When the Σ3 asymmetric tilt GB in fcc Al, (11 11 -1) plane of one grain facing (115) of the other, tilt axis [1-10] is calculated with DFT-PBEsol (remark: not checked against measurements), the work of separation is 1.99 J/m².

When the aqueous GeH(GeH₃)₂–H + H2O reaction (Ge–H cleavage, germanium cluster model) (3 further explicit waters, in pure water, direct path with no adduct) is calculated with r²SCAN-D4/SMD//B3LYP-D4 (remark: this method missed its lab check; ωB97M-V's barriers for Ge and SiGe are far above those from measured etch rates), the Gibbs energy barrier at 25 °C (largest rise from the reactants or any minimum reached first) is 167.4 kJ/mol and the log10 of the Eyring rate per bond in s⁻¹ (25 °C, in pure water) is -16.5.